Computed values

We ran DFT (r2SCAN) on the (411) surface of BaMg9Ag2 in I4_1/amd, No. 141 and found that its E_surf is 0.84 J/m2.